First-principles data

r²SCAN gives a freestanding 0.71 nm thick membrane with (100) surface orientation, made of CoSi2 (Fm-3m) (5 atomic layers thick, Si-terminated top and bottom, top side covered with 7.1 ordered O adatoms per nm²) a perpendicular offset Δz of O above the highest-lying atom of the film of 1.14 Å and a shortest O–Si adsorbate–substrate distance of 1.73 Å.

r²SCAN predicts that a freestanding 1.81 nm thick membrane with (110) surface orientation, made of MoSi2 (I4/mmm) (8 layers of atoms, upper face decorated with ordered oxygen adatoms at an areal density of 5.6 nm⁻²) has a perpendicular offset Δz of O above the highest-lying atom of the film of 1.17 Å, a shortest O–Si adsorbate–substrate distance of 1.81 Å and a shortest O–Mo adsorbate–substrate distance of 2.21 Å.

r²SCAN gives a freestanding 1.9 nm thick membrane with (110) surface orientation, made of RuAl (Pm-3m) (9 layers of atoms, upper face decorated with ordered oxygen adatoms at an areal density of 7.9 nm⁻²) (remark: magnetic here, unlike the bulk, perhaps spuriously) a perpendicular offset Δz of O above the highest-lying atom of the film of 0.87 Å, a shortest O–Al adsorbate–substrate distance of 1.80 Å and a shortest O–Ru adsorbate–substrate distance of 2.15 Å.